Relaxed structures from a DFT study of randomly placed Zr atoms on Si sites in ZrSi2 (Cmcm); 11.8 per 100 lattice sites, or 18% of the Si sites

They can include metastable forms, forms that only their symmetry keeps from distorting, and reference structures, such as a clean host or a free molecule. Many lattices were held, and may come from another functional. Learned potentials proposed many of the starting structures, and made any amorphous part.

A periodic cell (112 Si and 92 Zr atoms), relaxed in PBEsol with the lattice free:
204
Lattice="0.0109 -14.1783 0.0688 3.8512 0.0621 -15.2162 15.5151 -0.025 3.8312" pbc="T T T"
Zr 4.054 -12.783 -14.41
Si 3.985 -7.686 -14.404
Si 5.81 -10.631 -14.253
Si 3.84 -3.431 -14.196
Zr 5.806 -5.496 -14.093
Zr 5.889 -1.61 -14.139
Si 7.842 -3.413 -14.008
Zr 7.695 -12.706 -13.949
Zr 5.844 -8.418 -12.517
Si 13.707 -3.58 -12.534
Zr 11.39 -1.611 -12.471
Si 5.783 -13.67 -12.384
Si 4.011 -10.608 -12.411
Si 7.54 -10.455 -12.414
Zr 9.647 -8.299 -12.417
Zr 11.544 -5.243 -12.357
Si 15.44 -10.559 -12.269
Si 11.817 -10.358 -12.279
Zr 13.607 -8.328 -12.256
Si 3.898 -6.465 -12.3
Si 7.703 -6.241 -12.282
Si 15.45 -6.149 -12.248
Si 9.429 -3.605 -12.167
Zr 3.61 -1.318 -12.19
Si 13.459 -13.919 -12.115
Si 9.68 -13.447 -12.056
Zr 7.916 -1.408 -12.085
Si 5.753 -3.41 -12.005
Zr 9.656 -10.955 -10.978
Si 17.445 -10.744 -10.672
Zr 15.347 -12.784 -10.601
Si 11.509 -7.526 -10.596
Zr 17.625 -5.61 -10.481
Zr 11.812 -12.799 -10.378
Zr 7.509 -12.741 -10.411
Zr 4.205 -12.62 -10.441
Si 13.593 -10.561 -10.445
Si 5.901 -10.459 -10.378
Zr 3.901 -8.488 -10.364
Si 7.691 -7.864 -10.417
Zr 5.762 -5.643 -10.402
Si 15.655 -3.551 -10.445
Zr 13.472 -1.887 -10.399
Si 5.847 -0.819 -10.379
Si 17.417 -0.511 -10.381
Si 15.478 -7.549 -10.255
Zr 13.533 -5.446 -10.322
Si 3.594 -3.419 -10.281
Si 9.793 -0.868 -10.344
Zr 9.449 -5.603 -10.22
Si 11.391 -3.578 -10.165
Si 7.591 -3.513 -10.228
Zr 17.613 -8.576 -8.955
Si 15.451 -10.56 -8.761
Si 11.553 -10.516 -8.778
Zr 13.316 -8.375 -8.769
Zr 3.758 -0.91 -8.754
Si 13.577 -13.858 -8.731
Si 9.62 -13.223 -8.667
Zr 17.47 -12.557 -8.598
Si 7.799 -10.598 -8.617
Zr 9.631 -8.481 -8.605
Si 11.478 -6.215 -8.526
Zr 7.891 -1.36 -8.492
Si 5.832 -13.215 -8.441
Si 3.951 -10.585 -8.414
Si 4.03 -6.418 -8.368
Si 7.629 -6.232 -8.426
Si 17.556 -3.604 -8.37
Si 9.655 -3.519 -8.42
Zr 15.626 -1.496 -8.406
Zr 5.938 -8.52 -8.283
Zr 15.589 -5.508 -8.343
Zr 11.463 -1.45 -8.339
Zr 5.406 -3.31 -8.199
Si 13.583 -3.501 -8.128
Zr 2.205 -2.989 -7.647
Zr 11.583 -12.653 -7.001
Zr 15.134 -12.623 -6.892
Si 13.394 -10.511 -6.907
Zr 15.536 -8.512 -6.901
Si 1.899 -0.41 -6.899
Si 9.643 -10.6 -6.829
Si 11.519 -7.89 -6.751
Zr 1.797 -5.8 -6.767
Si 5.84 -0.772 -6.794
Si 7.872 -3.497 -6.676
Zr 7.788 -12.687 -6.641
Si 5.874 -10.623 -6.553
Zr 17.415 -10.516 -6.631
Si 7.787 -7.902 -6.582
Zr 13.257 -5.69 -6.557
Si 11.488 -3.521 -6.568
Si 13.448 -0.561 -6.569
Si 9.729 -0.534 -6.617
Si 17.248 -0.262 -6.623
Zr 4.002 -12.675 -6.468
Si 3.913 -7.899 -6.471
Zr 9.613 -5.63 -6.528
Zr 17.772 -5.914 -6.423
Zr 5.992 -5.704 -6.332
Si 1.94 -10.689 -6.241
Si 3.896 -4.082 -6.096
Zr 15.744 -3.839 -5.921
Si 5.9 -2.987 -5.516
Si 11.526 -10.621 -5.127
Zr 3.757 -1.373 -5.136
Si 15.479 -6.585 -4.998
Zr 9.675 -8.549 -4.874
Zr 13.42 -8.527 -4.862
Si 5.88 -13.388 -4.782
Si 15.256 -10.621 -4.832
Si 11.515 -6.462 -4.774
Si 13.322 -3.395 -4.832
Zr 7.973 -1.276 -4.799
Si 10.014 -13.057 -4.694
Zr 17.312 -12.425 -4.679
Si 7.805 -10.617 -4.744
Si 1.995 -3.682 -4.683
Zr 11.574 -1.304 -4.692
Zr 15.293 -1.162 -4.711
Si 1.948 -13.559 -4.633
Zr 13.339 -12.606 -4.63
Si 3.881 -10.621 -4.621
Zr 5.833 -8.591 -4.632
Zr 1.884 -8.492 -4.606
Si 3.935 -6.304 -4.618
Si 9.852 -3.436 -4.624
Si 7.78 -6.547 -4.522
Zr 17.318 -8.682 -4.275
Zr 7.476 -4.023 -3.759
Zr 4.489 -3.582 -3.425
Zr 13.434 -5.713 -3.152
Si 15.263 -3.639 -3.14
Zr 7.872 -12.728 -3.026
Zr 3.797 -12.808 -2.915
Si 5.845 -10.717 -2.898
Zr 10.032 -10.563 -2.864
Zr 9.862 -5.869 -2.863
Zr 2.021 -5.806 -2.852
Si 11.708 -3.591 -2.936
Si 5.87 -0.594 -2.938
Si 1.986 -10.661 -2.782
Si 2.117 -1.133 -2.837
Si 7.881 -8.169 -2.675
Si 11.673 -8.12 -2.739
Si 3.885 -8.049 -2.737
Si 9.588 -0.772 -2.724
Si 13.534 -0.534 -2.743
Zr 13.435 -10.46 -2.633
Si 15.297 -7.762 -2.63
Zr 5.772 -6.049 -2.582
Zr 15.525 -12.735 -2.461
Zr 11.481 -12.905 -2.301
Zr 9.373 -3.394 -1.527
Si 13.475 -3.545 -1.314
Zr 15.712 -1.658 -1.237
Zr 2.657 -3.712 -1.13
Si 5.952 -3.626 -1.075
Si 7.878 -6.211 -0.95
Zr 11.526 -1.432 -1.018
Zr 4.239 -1.285 -0.986
Si 3.811 -10.75 -0.882
Si 7.986 -10.74 -0.862
Zr 1.964 -8.61 -0.924
Si 3.731 -6.389 -0.893
Si 11.776 -6.372 -0.947
Zr 15.314 -5.477 -0.913
Zr 7.541 -1.285 -0.859
Si 2.168 -13.759 -0.777
Zr 5.923 -12.582 -0.827
Zr 5.847 -8.753 -0.813
Si 9.381 -13.266 -0.748
Zr 9.733 -8.553 -0.663
Si 11.646 -10.752 -0.563
Si 15.485 -10.694 -0.646
Zr 13.601 -8.483 -0.57
Zr 13.58 -13.037 -0.385
Si 7.723 -3.624 0.699
Si 11.382 -3.501 0.725
Zr 9.856 -5.661 0.814
Zr 13.673 -2.022 0.84
Zr 5.608 -5.655 0.853
Si 9.572 -0.949 0.913
Si 3.863 -7.928 0.95
Si 5.805 -0.504 1.013
Si 11.664 -7.79 1.115
Si 7.773 -7.557 1.103
Si 15.498 -7.629 1.057
Si 15.844 -3.604 1.143
Si 13.585 -10.765 1.194
Si 9.659 -10.598 1.155
Zr 13.441 -5.521 1.217
Zr 15.897 -12.887 1.251
Zr 11.268 -12.839 1.269
Si 5.85 -10.663 1.253
Zr 7.837 -12.74 1.449
Si 13.602 -13.744 2.555
Zr 11.717 -1.578 2.841
Si 15.581 -10.698 2.925
Zr 13.576 -8.58 2.933
Si 15.653 -6.071 2.899
Zr 15.549 -1.503 2.9
Si 13.677 -3.53 3.124

A periodic cell (112 Si and 92 Zr atoms), relaxed in PBEsol with the lattice free:
204
Lattice="3.9886 -0.0694 -14.5323 15.8659 0.0672 3.6097 -0.0528 -14.5353 3.5487" pbc="T T T"
Si 5.913 -0.783 -13.646
Zr 6.022 -3.253 -12.261
Zr 8.196 -1.447 -11.869
Si 10.095 -3.663 -11.783
Zr 5.797 -8.668 -11.654
Si 4.098 -6.315 -11.69
Zr 11.988 -1.511 -11.748
Zr 3.835 -1.446 -11.544
Zr 7.506 -13.217 -10.26
Si 9.941 -0.441 -10.26
Si 7.978 -8.318 -10.192
Si 8.013 -3.715 -10.178
Zr 9.828 -5.887 -10.083
Si 6.173 -0.979 -10.126
Zr 13.855 -5.889 -9.963
Zr 6.1 -5.814 -9.981
Si 4.297 -3.743 -9.977
Si 17.919 -0.741 -9.956
Si 5.67 -10.941 -9.912
Si 3.958 -8.153 -9.933
Zr 18.041 -5.706 -9.881
Si 11.977 -3.726 -9.863
Si 19.662 -3.624 -9.945
Zr 3.956 -13.107 -9.781
Si 11.927 -8.008 -9.676
Si 14.014 -1.441 -9.716
Zr 15.751 -3.79 -9.532
Si 11.713 -10.835 -8.573
Zr 9.74 -12.834 -8.536
Si 7.74 -10.967 -8.359
Zr 14.335 -8.669 -8.357
Zr 9.653 -8.922 -8.331
Si 7.959 -6.696 -8.26
Si 9.821 -3.761 -8.302
Si 6.396 -3.636 -8.293
Zr 8.09 -1.55 -8.29
Zr 11.613 -1.408 -8.338
Si 5.968 -13.78 -8.17
Zr 4.423 -1.468 -8.236
Si 16.33 -10.882 -8.134
Zr 5.966 -8.802 -8.144
Zr 17.858 -8.537 -8.124
Si 4.088 -6.608 -8.107
Si 15.999 -6.399 -8.146
Si 3.961 -10.872 -8.024
Si 18.022 -3.556 -7.974
Si 13.93 -13.937 -7.938
Zr 11.851 -5.933 -7.896
Zr 16.213 -1.356 -7.916
Zr 13.623 -3.204 -7.415
Zr 4.127 -4.082 -7.098
Zr 13.983 -11.295 -6.909
Zr 11.984 -8.954 -6.593
Si 15.944 -3.853 -6.57
Si 2.027 -1.015 -6.643
Si 13.693 -0.616 -6.574
Zr 16.285 -13.054 -6.426
Zr 11.721 -12.967 -6.428
Si 9.81 -10.912 -6.439
Si 9.837 -0.973 -6.429
Zr 4.16 -13.05 -6.313
Zr 7.779 -12.996 -6.313
Si 5.928 -10.891 -6.341
Si 18.065 -10.802 -6.314
Si 3.985 -8.222 -6.255
Si 7.932 -8.168 -6.322
Si 15.941 -8.158 -6.276
Zr 14.145 -5.979 -6.268
Zr 6.185 -5.93 -6.322
Zr 9.589 -5.884 -6.264
Zr 17.957 -5.826 -6.276
Si 11.415 -3.832 -6.266
Si 7.978 -3.697 -6.339
Si 6.18 -1.093 -6.336
Si 17.941 -0.313 -5.725
Zr 17.885 -2.944 -5.151
Si 2.24 -3.593 -5.124
Si 13.933 -13.694 -4.941
Si 11.895 -6.743 -4.868
Si 9.789 -13.82 -4.698
Si 8.17 -10.766 -4.655
Si 15.973 -10.84 -4.743
Si 3.85 -10.703 -4.671
Zr 11.796 -1.653 -4.705
Zr 15.406 -1.558 -4.749
Si 6.133 -13.995 -4.56
Si 11.952 -10.86 -4.599
Si 5.991 -3.714 -4.629
Si 13.679 -3.739 -4.62
Zr 4.277 -1.579 -4.62
Si 17.995 -13.798 -4.476
Zr 1.959 -8.768 -4.456
Zr 5.958 -8.716 -4.506
Zr 9.922 -8.722 -4.484
Zr 17.892 -8.689 -4.459
Si 15.94 -6.459 -4.487
Si 4.023 -6.441 -4.546
Si 9.784 -3.713 -4.483
Zr 7.961 -1.596 -4.491
Zr 14.029 -8.777 -4.375
Si 7.923 -6.557 -4.399
Zr 6.014 -11.525 -3.533
Si 15.803 -3.688 -3.155
Si 14.097 -11.209 -3.125
Zr 11.61 -13.182 -2.998
Zr 15.989 -13.065 -3.015
Zr 4.1 -13.536 -2.904
Si 9.938 -10.921 -2.93
Si 17.834 -10.824 -2.866
Zr 13.632 -5.807 -2.861
Si 13.636 -0.929 -2.901
Zr 17.944 -5.875 -2.797
Si 11.808 -3.707 -2.798
Zr 1.955 -2.291 -2.848
Zr 8.164 -13.14 -2.738
Si 7.995 -8.263 -2.72
Zr 5.963 -5.807 -2.652
Zr 9.993 -5.815 -2.732
Si 7.936 -3.694 -2.654
Si 4.314 -3.613 -2.72
Si 9.885 -1.069 -2.693
Si 6.059 -0.64 -2.684
Si 3.959 -8.055 -2.629
Si 11.924 -8.019 -2.638
Si 15.899 -7.692 -2.475
Zr 2.32 -5.616 -2.515
Zr 3.555 -10.714 -1.882
Zr 12.234 -10.609 -1.375
Zr 13.806 -13.235 -1.157
Si 7.601 -10.896 -1.197
Si 6.036 -13.663 -1.089
Zr 15.51 -1.646 -1.082
Si 9.821 -14.147 -1.008
Zr 2.047 -13.725 -1.004
Zr 6.16 -8.661 -0.955
Si 8.031 -6.478 -0.975
Si 13.551 -3.652 -0.977
Zr 9.901 -8.758 -0.877
Zr 1.672 -8.536 -0.946
Zr 15.903 -5.11 -0.875
Si 6.033 -3.606 -0.871
Si 9.862 -3.631 -0.915
Zr 7.95 -1.474 -0.855
Zr 11.814 -1.541 -0.905
Si 15.318 -10.902 -0.825
Si 11.828 -6.573 -0.768
Zr 4.189 -1.429 -0.815
Zr 17.694 -12.284 -0.667
Si 9.845 -11.686 -0.668
Zr 13.99 -8.363 -0.745
Si 4.049 -6.743 -0.662
Si 2.083 -3.545 -0.531
Si 1.968 -11.348 0.322
Zr 11.63 -13.422 0.65
Si 15.962 -7.389 0.729
Zr 15.656 -13.617 0.796
Si 6.14 -10.772 0.815
Zr 7.915 -13.034 0.87
Zr 4.332 -12.841 0.893
Si 8.095 -7.942 0.901
Zr 2.017 -5.854 0.91
Zr 6.123 -5.768 0.903
Zr 9.866 -5.665 0.906
Si 4.305 -3.679 0.947
Si 13.828 -0.65 0.93
Zr 3.944 -9.199 0.972
Zr 13.637 -5.577 0.952
Si 8.002 -3.604 0.962
Si 11.771 -3.549 0.961
Si 9.956 -0.748 0.996
Si 6.12 -0.619 1.019
Si 12.033 -9.196 1.101
Si 15.523 -3.547 1.182
Zr 13.787 -11.25 1.409
Si 16.722 -11.179 1.634
Zr 10.427 -11.221 1.919
Zr 1.53 -13.593 2.069
Si 13.49 -13.885 2.432
Si 2.86 -11.169 2.542
Si 3.995 -6.698 2.535
Si 9.935 -13.879 2.606
Zr 13.992 -7.996 2.598
Si 7.98 -10.677 2.677
Zr 6.292 -8.469 2.731
Si 15.934 -6.034 2.683
Si 7.994 -6.375 2.771
Si 11.872 -5.948 2.828
Si 9.902 -3.556 2.808
Zr 11.879 -1.416 2.799
Si 5.989 -13.597 2.866
Zr 9.879 -8.486 2.856
Si 13.731 -3.459 2.889
Zr 15.746 -1.45 2.853
Si 15.333 -10.109 3.358
Zr 5.434 -10.947 3.632
Zr 15.388 -12.79 3.728
Zr 12.621 -10.248 3.86
Zr 8.258 -12.969 4.437
Si 12.066 -7.713 4.418
Zr 11.801 -13.069 4.62
Si 9.975 -10.814 4.613
Si 15.832 -7.848 4.636
Zr 15.765 -10.835 5.954
Si 14.272 -13.393 6.152

A periodic cell (112 Si and 92 Zr atoms), relaxed in PBEsol with the lattice free:
204
Lattice="3.9827 -0.0751 -14.5683 15.8816 0.0722 3.6293 -0.0537 -14.5028 3.5514" pbc="T T T"
Si 5.933 -0.772 -13.644
Zr 6.017 -3.265 -12.325
Zr 8.188 -1.432 -11.887
Si 10.088 -3.643 -11.798
Zr 12.012 -1.482 -11.769
Zr 5.773 -8.669 -11.701
Si 4.076 -6.304 -11.744
Zr 3.889 -1.467 -11.611
Si 9.941 -0.417 -10.285
Zr 7.567 -13.176 -10.213
Si 7.979 -8.321 -10.224
Si 7.986 -3.696 -10.196
Zr 9.818 -5.866 -10.104
Si 6.166 -0.967 -10.141
Si 5.624 -10.957 -9.971
Si 3.959 -8.099 -9.982
Zr 13.845 -5.902 -9.97
Zr 6.075 -5.794 -10.025
Si 4.232 -3.72 -9.996
Si 19.663 -3.638 -9.961
Si 17.966 -0.77 -9.974
Zr 18.031 -5.738 -9.92
Si 11.96 -3.721 -9.871
Zr 3.918 -13.106 -9.763
Si 13.995 -1.626 -9.76
Si 11.945 -7.981 -9.737
Zr 15.776 -3.842 -9.555
Zr 9.833 -12.74 -8.558
Si 12.011 -10.837 -8.501
Si 7.777 -10.921 -8.407
Zr 9.701 -8.881 -8.364
Zr 14.301 -8.752 -8.367
Zr 11.598 -1.382 -8.362
Si 7.943 -6.672 -8.294
Si 9.788 -3.742 -8.338
Si 6.365 -3.635 -8.297
Zr 8.056 -1.525 -8.302
Si 5.952 -13.74 -8.178
Si 16.129 -10.895 -8.186
Zr 5.966 -8.786 -8.191
Si 4.096 -6.548 -8.151
Si 15.989 -6.456 -8.164
Zr 4.46 -1.475 -8.239
Si 3.974 -10.84 -8.058
Zr 17.84 -8.544 -8.117
Si 13.961 -13.803 -7.96
Si 18.028 -3.517 -7.983
Zr 16.166 -1.348 -7.994
Zr 11.856 -5.938 -7.892
Zr 13.605 -3.215 -7.402
Zr 4.053 -4.005 -7.105
Si 15.962 -3.836 -6.622
Si 13.656 -0.537 -6.632
Zr 16.42 -13.009 -6.467
Si 9.773 -10.854 -6.471
Zr 12.01 -8.959 -6.535
Zr 7.779 -12.944 -6.354
Zr 11.707 -12.91 -6.439
Si 7.92 -8.147 -6.352
Zr 6.156 -5.917 -6.35
Si 7.944 -3.676 -6.356
Si 9.809 -0.962 -6.44
Zr 4.105 -12.999 -6.308
Zr 14.069 -11.27 -6.265
Si 5.878 -10.862 -6.339
Si 18.113 -10.73 -6.309
Si 4.033 -8.152 -6.297
Zr 14.165 -6.009 -6.28
Zr 9.574 -5.865 -6.29
Zr 17.957 -5.771 -6.296
Si 11.349 -3.773 -6.323
Si 6.167 -0.874 -6.323
Si 15.883 -8.265 -6.236
Si 2.314 -1.448 -6.22
Si 17.886 -0.041 -5.208
Si 13.965 -13.837 -5.146
Zr 17.823 -2.82 -5.119
Si 2.372 -3.738 -4.979
Si 11.898 -6.735 -4.866
Zr 15.302 -1.617 -4.888
Si 16.231 -10.725 -4.778
Si 9.757 -13.773 -4.708
Si 8.12 -10.699 -4.719
Zr 11.783 -1.628 -4.724
Si 6.082 -13.91 -4.618
Si 3.796 -10.786 -4.578
Si 11.771 -10.816 -4.555
Si 13.612 -3.766 -4.647
Si 6.004 -3.727 -4.627
Zr 5.945 -8.699 -4.511
Zr 9.893 -8.677 -4.487
Zr 2.032 -8.65 -4.504
Zr 17.967 -8.603 -4.479
Si 15.944 -6.486 -4.492
Si 4.029 -6.426 -4.533
Si 9.758 -3.695 -4.506
Zr 7.943 -1.585 -4.495
Zr 4.433 -1.546 -4.513
Si 18.019 -13.892 -4.4
Si 7.9 -6.521 -4.429
Zr 14.074 -8.864 -4.145
Si 13.761 -11.569 -3.451
Zr 6.026 -11.509 -3.516
Zr 15.944 -12.994 -3.171
Si 15.69 -3.699 -3.189
Zr 3.789 -13.517 -3.138
Zr 11.477 -13.15 -2.897
Si 9.812 -10.849 -2.921
Si 17.859 -10.733 -2.908
Zr 13.622 -5.799 -2.878
Zr 1.944 -2.251 -2.92
Si 13.673 -0.933 -2.943
Zr 17.988 -5.849 -2.807
Si 11.787 -3.679 -2.812
Zr 8.137 -13.105 -2.732
Si 7.98 -8.189 -2.722
Zr 9.957 -5.772 -2.739
Si 7.927 -3.667 -2.655
Si 4.304 -3.615 -2.681
Si 9.905 -1.089 -2.703
Si 6.099 -0.535 -2.685
Si 3.965 -8.09 -2.607
Si 11.877 -7.953 -2.627
Zr 5.961 -5.791 -2.643
Zr 2.307 -5.634 -2.506
Si 15.919 -7.584 -2.407
Zr 3.662 -10.769 -1.8
Si 15.05 -10.602 -1.615
Zr 12.242 -10.533 -1.532
Si 5.823 -13.361 -1.165
Si 7.618 -10.847 -1.198
Zr 13.903 -13.196 -1.098
Zr 15.467 -1.698 -1.099
Si 9.771 -14.119 -0.98
Zr 1.614 -8.645 -0.996
Si 8.029 -6.43 -0.958
Si 13.514 -3.671 -0.973
Zr 9.9 -8.714 -0.874
Zr 6.178 -8.619 -0.942
Zr 15.897 -5.074 -0.884
Si 6.043 -3.576 -0.858
Si 9.87 -3.596 -0.908
Zr 11.867 -1.511 -0.93
Zr 7.968 -1.448 -0.853
Zr 2.212 -13.86 -0.765
Si 11.79 -6.448 -0.785
Zr 4.203 -1.386 -0.827
Zr 17.266 -11.815 -0.665
Si 9.88 -11.665 -0.704
Zr 13.91 -8.201 -0.74
Si 4.048 -6.736 -0.667
Si 2.089 -3.543 -0.576
Si 2.011 -11.323 0.43
Zr 11.663 -13.341 0.599
Zr 16.114 -13.969 0.718
Si 15.968 -7.384 0.707
Si 6.152 -10.717 0.821
Zr 7.906 -12.961 0.851
Si 8.116 -7.907 0.911
Zr 2.007 -5.866 0.893
Zr 6.122 -5.74 0.915
Zr 9.867 -5.628 0.927
Si 4.315 -3.649 0.944
Si 13.849 -0.66 0.874
Zr 4.355 -12.755 1.028
Zr 14.292 -11.043 1.044
Zr 3.954 -9.146 0.978
Zr 13.645 -5.561 0.994
Si 8.004 -3.568 0.981
Si 11.775 -3.524 0.962
Si 9.985 -0.739 0.992
Si 12.121 -9.298 1.058
Si 6.133 -0.604 1.051
Si 15.556 -3.531 1.193
Si 16.877 -11.48 1.862
Zr 10.422 -11.203 1.88
Si 13.669 -13.684 2.213
Zr 1.537 -13.464 2.238
Si 3.983 -6.678 2.545
Si 9.978 -13.853 2.574
Si 2.948 -11.085 2.63
Si 8.014 -10.632 2.646
Zr 14.012 -8.07 2.609
Zr 6.301 -8.429 2.727
Si 15.935 -6.093 2.701
Zr 9.946 -8.464 2.831
Si 7.999 -6.345 2.784
Si 11.865 -6.052 2.841
Si 9.913 -3.537 2.843
Zr 11.904 -1.391 2.816
Si 6.044 -13.562 2.899
Si 13.777 -3.441 2.914
Zr 15.813 -1.444 2.87
Si 15.378 -10.233 3.364
Zr 5.527 -10.917 3.642
Zr 15.498 -12.939 3.789
Zr 12.674 -10.368 3.795
Zr 8.299 -12.944 4.393
Si 12.081 -7.803 4.448
Si 10.039 -10.829 4.544
Zr 11.847 -13.111 4.581
Si 15.833 -7.867 4.652
Zr 15.637 -10.847 5.971
Si 14.302 -13.461 6.154

A periodic cell (112 Si and 92 Zr atoms), relaxed in PBEsol with the lattice free:
204
Lattice="3.7893 -0.096 -15.3391 -15.1799 0.0238 -3.8406 -3.8409 14.4692 0.0875" pbc="T T T"
Zr -10.7 3.865 -18.543
Zr -13.425 8.429 -18.375
Si -11.455 10.644 -18.209
Si -11.317 6.595 -18.079
Si -13.678 13.82 -17.79
Zr -11.854 1.228 -17.725
Zr -14.174 10.923 -17.054
Si -8.766 10.355 -16.635
Si -3.747 3.253 -16.414
Si -1.882 0.483 -16.308
Si -5.636 0.746 -16.33
Si -7.46 3.546 -16.27
Zr -5.432 5.55 -16.251
Zr -7.69 12.886 -16.252
Zr -13.275 5.733 -16.242
Zr -9.552 1.764 -16.063
Si -11.672 3.46 -16.098
Si -7.651 7.612 -16.08
Si -3.57 8.035 -16.117
Zr -11.29 8.934 -16.14
Zr -11.528 13.128 -16.147
Zr -9.63 5.599 -16.019
Si -5.581 10.714 -15.978
Zr -15.308 13.165 -15.65
Si -12.523 11.048 -14.695
Zr -9.883 11.217 -14.498
Si -5.356 3.462 -14.421
Si -3.524 6.39 -14.366
Zr -3.744 1.2 -14.328
Zr -11.838 1.28 -14.346
Zr -0.149 1.345 -14.258
Zr -2.396 3.91 -14.322
Si -7.424 6.048 -14.256
Si -0.148 6.109 -14.348
Si -11.421 6.903 -14.31
Zr -13.701 8.634 -14.28
Si -15.416 10.816 -14.261
Si -3.629 10.861 -14.327
Si -9.434 13.736 -14.254
Zr -7.244 1.473 -14.212
Si 1.714 3.487 -14.235
Si -8.794 3.754 -14.178
Zr -5.536 8.55 -14.199
Si -7.301 10.698 -14.162
Zr -5.592 12.93 -14.22
Zr -1.952 13.035 -14.208
Zr -8.981 8.441 -14.058
Zr -1.895 8.566 -14.09
Si -13.272 14.107 -14.122
Zr -11.28 3.91 -13.475
Si -9.586 1.582 -12.743
Zr -5.294 5.537 -12.584
Zr -13.399 5.985 -12.6
Si -0.194 3.48 -12.469
Si -7.116 3.555 -12.489
Si 0.015 7.866 -12.462
Si -13.667 10.746 -12.464
Si -1.943 0.486 -12.412
Si -13.342 2.022 -12.396
Zr -9.652 5.942 -12.445
Zr -11.404 9.052 -12.416
Zr -11.45 12.81 -12.427
Zr -15.299 12.913 -12.426
Si 1.522 0.425 -12.279
Si -5.644 0.699 -12.316
Si -7.264 7.414 -12.271
Si -3.747 7.844 -12.293
Si -5.653 10.688 -12.256
Si -1.878 10.836 -12.349
Si -3.723 3.342 -12.147
Zr -1.938 5.69 -12.141
Si -9.189 10.483 -12.115
Zr -7.724 12.802 -12.142
Zr -3.899 12.808 -11.932
Si -9.799 3.69 -11.06
Si -13.351 13.958 -10.863
Zr -11.418 1.419 -10.706
Si -11.531 6.794 -10.671
Zr -7.694 1.625 -10.554
Si 1.454 3.627 -10.645
Zr -12.607 4.164 -10.643
Si -15.475 10.788 -10.64
Si -15.068 6.206 -10.49
Si -0.109 6.392 -10.486
Zr -9.071 8.276 -10.542
Zr -13.694 8.724 -10.469
Si -12.192 10.974 -10.539
Zr -3.814 1.354 -10.385
Zr -0.166 1.422 -10.395
Zr -7.552 5.267 -10.397
Zr -5.613 8.468 -10.402
Zr -1.975 8.611 -10.422
Si -7.328 10.582 -10.435
Si -3.849 10.646 -10.355
Si -9.599 13.622 -10.418
Si -5.49 3.546 -10.334
Si -1.947 3.519 -10.324
Si -3.884 6.261 -10.334
Si -5.834 13.623 -10.345
Si -2.199 13.752 -10.066
Zr -9.796 10.954 -9.527
Zr -15.346 12.976 -9.154
Si -11.51 8.403 -8.915
Zr -11.651 13.084 -8.867
Si -13.299 0.335 -8.752
Si -9.727 0.467 -8.65
Si -5.85 0.786 -8.695
Si -7.48 7.475 -8.654
Si -13.728 10.861 -8.697
Si -2.079 10.74 -8.558
Zr -7.634 12.897 -8.573
Si -1.95 0.67 -8.545
Zr -10.167 3.107 -8.519
Si -3.751 3.479 -8.48
Si 0.023 3.704 -8.529
Zr -1.962 5.645 -8.468
Si -3.814 7.863 -8.485
Si -0.208 7.871 -8.502
Si -15.299 8.09 -8.516
Si -5.692 10.651 -8.547
Zr -4.045 12.805 -8.499
Si -12.916 2.769 -8.399
Zr -9.835 5.918 -8.446
Zr -13.195 6.051 -8.43
Si -7.612 3.618 -8.222
Zr -5.562 5.531 -8.168
Zr -9.669 8.716 -7.173
Si -11.519 10.948 -7.198
Si -7.745 10.661 -7.075
Si -2.07 13.929 -7.078
Zr -7.791 1.147 -6.859
Zr -3.973 1.263 -6.834
Si -1.65 3.495 -6.753
Zr -17.044 12.845 -6.764
Si -9.702 13.491 -6.823
Zr -0.006 1.44 -6.745
Zr -5.696 8.583 -6.719
Zr -13.399 8.97 -6.713
Si -3.897 10.722 -6.663
Zr -13.642 12.817 -6.674
Si -5.925 13.522 -6.673
Zr -11.586 1.261 -6.612
Si -11.472 4.705 -6.573
Si -15.117 6.628 -6.579
Zr -2.011 8.644 -6.616
Si -3.761 6.446 -6.466
Si -7.839 6.694 -6.461
Si -15.343 10.826 -6.402
Si -6.236 3.325 -6.308
Zr -14.453 3.946 -6.293
Si -9.787 10.966 -5.601
Zr -9.098 3.418 -5.512
Zr -3.847 3.938 -5.493
Si 0.194 3.742 -5.11
Si -2.107 0.704 -5.029
Si -5.826 0.761 -4.962
Zr -4.015 12.922 -5.016
Si -9.605 0.564 -4.892
Si -5.781 10.732 -4.864
Si -2.044 10.826 -4.877
Zr -13.114 6.203 -4.803
Si -15.193 8.169 -4.761
Zr -7.799 12.742 -4.824
Zr -11.479 13.044 -4.777
Zr -13.801 1.189 -4.664
Si -12.192 3.404 -4.673
Zr -1.676 5.779 -4.691
Zr -5.942 5.895 -4.713
Si -3.831 8.066 -4.696
Si -10.927 8.648 -4.744
Zr -8.023 9.061 -4.726
Zr -9.648 6.157 -4.535
Si -17.278 10.903 -4.538
Si -13.296 10.967 -4.538
Zr -15.469 13.049 -4.212
Zr -0.043 1.302 -3.489
Si -7.721 4.427 -3.256
Zr -3.956 1.408 -3.15
Si -5.436 3.596 -3.181
Si -2.063 3.578 -3.115
Zr -13.051 8.645 -3.081
Zr -10.465 10.994 -3.087
Si -4.009 10.967 -3.081
Zr -7.642 1.478 -2.985
Si -10.022 3.878 -3.014
Zr -11.262 1.538 -2.886
Si -3.724 6.284 -2.948
Si -7.618 6.893 -2.892
Si -9.675 13.701 -2.924
Si -5.817 13.902 -2.885
Zr -5.592 8.697 -2.826
Zr -1.988 8.823 -2.786
Si -13.323 13.679 -2.725
Si -11.497 6.227 -2.615
Si -7.556 10.714 -2.636
Zr -9.568 8.51 -2.233
Zr -5.73 5.698 -1.267
Zr -7.658 12.968 -1.247
Zr -1.712 1.826 -1.071
Zr -3.885 13.101 -1.112
Si -3.998 3.496 -0.985
Zr -1.851 5.624 -0.938
Si -3.901 7.81 -0.921
Zr -4.952 10.615 -0.604
